Computed values

| Crystal | Case | Theory | Remark | Transition-state energy (relative to the separated reactants) [eV] | Activation barrier (from the adsorbed state) [eV] | Shift of the transition-state energy by the inhibitor (inhibited less uninhibited surface, each at its best site) [eV] |
|---|---|---|---|---|---|---|
| a-SiO2 (4.1 OH/nm²) | reaction O-H* + Ru(tmm)(CO)3 → O-Ru(CO)3(tmm·H)* (Ru(tmm)(CO)3 = tricarbonyl(trimethylenemethane)ruthenium) at a full inhibitor layer of 1,2,4-triazole (bound by triazole + OH* → C2H2N3* + H2O; 3.4 per nm²), 1.45 nm² cell | r2SCAN+rVV10 | not checked against measurements; an unconfirmed saddle; one patch of a glass that a learned potential made; the slab has a lower form | 1.61 | 2.21 | 1.44 |